Calculated properties

With r2SCAN + T-matrix and Boltzmann transport, we obtain for an As substitutional on Zr in m-zirconium dioxide (charge -1, no free-carrier scattering, 1e20 defects/cm³) (remark: this method missed its lab check on dopants that give free carriers; the host's anharmonic force constants fit less well than usual) a mean phonon-defect scattering rate from the mass change alone (1.5 THz) of 0.016 ns⁻¹, a mean phonon-defect scattering rate from the mass change alone (2 THz) of 0.054 ns⁻¹, a mean phonon-defect scattering rate from the mass change alone (3 THz) of 0.38 ns⁻¹, a mean phonon-defect scattering rate from the mass change alone (4 THz) of 1.4 ns⁻¹, a mean phonon-defect scattering rate from the mass change alone (6 THz) of 4.4 ns⁻¹ and a mean phonon-defect scattering rate from the mass change alone (8 THz) of 4.7 ns⁻¹.
With PBEsol (partly with r2SCAN force constants) + T-matrix and Boltzmann transport, we obtain for P on Al's site in wurtzite AlN in P63mc (charge +2, no free-carrier scattering, 1e20 defects/cm³) (remark: the same calculation in r2SCAN missed its lab check on dopants that give free carriers) a mean phonon-defect scattering rate from the mass change alone (2 THz) of 0.0030 ns⁻¹, a mean phonon-defect scattering rate from the mass change alone (3 THz) of 0.016 ns⁻¹, a mean phonon-defect scattering rate from the mass change alone (4 THz) of 0.057 ns⁻¹, a mean phonon-defect scattering rate from the mass change alone (6 THz) of 0.50 ns⁻¹, a mean phonon-defect scattering rate from the mass change alone (8 THz) of 2.2 ns⁻¹ and a mean phonon-defect scattering rate from the mass change alone (12 THz) of 2.6 ns⁻¹.
Calculations on a N substitutional on P in cubic gallium(III) phosphide (neutral, 1e20 defects/cm³) with HSE06 (partly with r2SCAN force constants) + T-matrix and Boltzmann transport (remark: the same calculation in r2SCAN missed its lab check) yield a mean phonon-defect scattering rate from the mass change alone (0.5 THz) of 0.00051 ns⁻¹, a mean phonon-defect scattering rate from the mass change alone (1 THz) of 0.0086 ns⁻¹, a mean phonon-defect scattering rate from the mass change alone (1.5 THz) of 0.048 ns⁻¹, a mean phonon-defect scattering rate from the mass change alone (2 THz) of 0.18 ns⁻¹ and a mean phonon-defect scattering rate from the mass change alone (3 THz) of 1.8 ns⁻¹.
With HSE06 (partly with r2SCAN force constants) + T-matrix and Boltzmann transport, we obtain for Mg on In's site in ZnInGaO4 in R3m (ordered model, charge -1, no free-carrier scattering, 1e20 defects/cm³) (remark: the same calculation in r2SCAN missed its lab check on dopants that give free carriers; the real, disordered material conducts heat much less well) a mean phonon-defect scattering rate from the mass change alone (0.5 THz) of 0.0087 ns⁻¹, a mean phonon-defect scattering rate from the mass change alone (1 THz) of 0.13 ns⁻¹, a mean phonon-defect scattering rate from the mass change alone (1.5 THz) of 0.64 ns⁻¹, a mean phonon-defect scattering rate from the mass change alone (2 THz) of 1.5 ns⁻¹, a mean phonon-defect scattering rate from the mass change alone (3 THz) of 12 ns⁻¹ and a mean phonon-defect scattering rate from the mass change alone (4 THz) of 27 ns⁻¹.
Calculations on a Ru substitutional on B in c-boron nitride (charge +1, no free-carrier scattering, 1e20 defects/cm³) with r2SCAN + T-matrix and Boltzmann transport (remark: this method missed its lab check on dopants that give free carriers) yield a mean phonon-defect scattering rate from the mass change alone (3 THz) of 1.7 ns⁻¹, a mean phonon-defect scattering rate from the mass change alone (4 THz) of 7.8 ns⁻¹, a mean phonon-defect scattering rate from the mass change alone (6 THz) of 210 ns⁻¹, a mean phonon-defect scattering rate from the mass change alone (8 THz) of 450 ns⁻¹, a mean phonon-defect scattering rate from the mass change alone (12 THz) of 74 ns⁻¹ and a mean phonon-defect scattering rate from the mass change alone (16 THz) of 59 ns⁻¹.
Calculations on Al on B's site in zinc-blende BP in F-43m (neutral, 1e20 defects/cm³) with PBEsol (partly with r2SCAN force constants) + T-matrix and Boltzmann transport (remark: the same calculation in r2SCAN missed its lab check) yield a mean phonon-defect scattering rate from the mass change alone (1.5 THz) of 0.011 ns⁻¹, a mean phonon-defect scattering rate from the mass change alone (2 THz) of 0.035 ns⁻¹, a mean phonon-defect scattering rate from the mass change alone (3 THz) of 0.20 ns⁻¹, a mean phonon-defect scattering rate from the mass change alone (4 THz) of 0.79 ns⁻¹, a mean phonon-defect scattering rate from the mass change alone (6 THz) of 10 ns⁻¹ and a mean phonon-defect scattering rate from the mass change alone (8 THz) of 23 ns⁻¹.
With PBEsol (partly with r2SCAN force constants) + T-matrix and Boltzmann transport, we obtain for a C substitutional on O in α-aluminum oxide (charge -2, no free-carrier scattering, 1e20 defects/cm³) (remark: the same calculation in r2SCAN missed its lab check on dopants that give free carriers; the change in the bonds probably reaches beyond the atoms calculated) a mean phonon-defect scattering rate from the mass change alone (2 THz) of 0.0017 ns⁻¹, a mean phonon-defect scattering rate from the mass change alone (3 THz) of 0.0083 ns⁻¹, a mean phonon-defect scattering rate from the mass change alone (4 THz) of 0.026 ns⁻¹, a mean phonon-defect scattering rate from the mass change alone (6 THz) of 0.14 ns⁻¹, a mean phonon-defect scattering rate from the mass change alone (8 THz) of 0.30 ns⁻¹ and a mean phonon-defect scattering rate from the mass change alone (12 THz) of 6.7 ns⁻¹.
Calculations on an O substitutional on As in zinc-blende gallium(III) arsenide (neutral, 1 unpaired electron, O relaxed off the site, 1e20 defects/cm³) with PBEsol (partly with r2SCAN force constants) + T-matrix and Boltzmann transport (remark: the same calculation in r2SCAN missed its lab check; leaves out scattering by the defect's spin or reorientation; rough, as it relaxed to another structure than r2SCAN's; that move may be an artifact of one k-point) yield a mean phonon-defect scattering rate from the mass change alone (0.5 THz) of 0.0093 ns⁻¹, a mean phonon-defect scattering rate from the mass change alone (1 THz) of 0.16 ns⁻¹, a mean phonon-defect scattering rate from the mass change alone (1.5 THz) of 1.1 ns⁻¹, a mean phonon-defect scattering rate from the mass change alone (2 THz) of 5.6 ns⁻¹, a mean phonon-defect scattering rate from the mass change alone (3 THz) of 23 ns⁻¹ and a mean phonon-defect scattering rate from the mass change alone (4 THz) of 6.6 ns⁻¹.
Calculations on a La substitutional on C in 4H-silicon carbide (4H polytype, hexagonal (h) C site, charge -1, La relaxed off the site, no free-carrier scattering, 1e20 defects/cm³) with PBEsol (partly with r2SCAN force constants) + T-matrix and Boltzmann transport (remark: the same calculation in r2SCAN missed its lab check on dopants that give free carriers; from a small supercell, whose images affect the defect strongly) yield a mean phonon-defect scattering rate from the mass change alone (2 THz) of 2.4 ns⁻¹, a mean phonon-defect scattering rate from the mass change alone (3 THz) of 23 ns⁻¹, a mean phonon-defect scattering rate from the mass change alone (4 THz) of 260 ns⁻¹, a mean phonon-defect scattering rate from the mass change alone (6 THz) of 160 ns⁻¹, a mean phonon-defect scattering rate from the mass change alone (8 THz) of 67 ns⁻¹ and a mean phonon-defect scattering rate from the mass change alone (12 THz) of 85 ns⁻¹.
Calculations on a F substitutional on P in zinc-blende indium(III) phosphide in #216 (charge +2, F relaxed off the site, no free-carrier scattering, 1e20 defects/cm³) with PBEsol (partly with r2SCAN force constants) + T-matrix and Boltzmann transport (remark: the same calculation in r2SCAN missed its lab check on dopants that give free carriers; rough, as an atom is too loosely held to be harmonic) yield a mean phonon-defect scattering rate from the mass change alone (0.5 THz) of 0.00064 ns⁻¹, a mean phonon-defect scattering rate from the mass change alone (1 THz) of 0.013 ns⁻¹, a mean phonon-defect scattering rate from the mass change alone (1.5 THz) of 0.14 ns⁻¹, a mean phonon-defect scattering rate from the mass change alone (2 THz) of 0.53 ns⁻¹ and a mean phonon-defect scattering rate from the mass change alone (3 THz) of 0.071 ns⁻¹.
With HSE06 (partly with r2SCAN force constants) + T-matrix and Boltzmann transport, we obtain for a B substitutional on Ga in β-gallium(III) oxide in #12 (tetrahedral Ga site, neutral, B relaxed off the site, 1e20 defects/cm³) (remark: the same calculation in r2SCAN missed its lab check; the longest shear waves are probably too slow) a mean phonon-defect scattering rate from the mass change alone (1 THz) of 0.052 ns⁻¹.
Calculations on a substitutional Na impurity in carbon (C) in #227 (charge +1, 2 unpaired electrons, no free-carrier scattering, 1e20 defects/cm³) with HSE06 (partly with r2SCAN force constants) + T-matrix and Boltzmann transport (remark: the same calculation in r2SCAN missed its lab check on dopants that give free carriers; leaves out scattering by the defect's spin or reorientation; rough, as its spin state depends on the k-points) yield a mean phonon-defect scattering rate from the mass change alone (4 THz) of 0.036 ns⁻¹, a mean phonon-defect scattering rate from the mass change alone (6 THz) of 0.20 ns⁻¹, a mean phonon-defect scattering rate from the mass change alone (8 THz) of 0.75 ns⁻¹, a mean phonon-defect scattering rate from the mass change alone (12 THz) of 6.8 ns⁻¹, a mean phonon-defect scattering rate from the mass change alone (16 THz) of 46 ns⁻¹ and a mean phonon-defect scattering rate from the mass change alone (24 THz) of 43 ns⁻¹.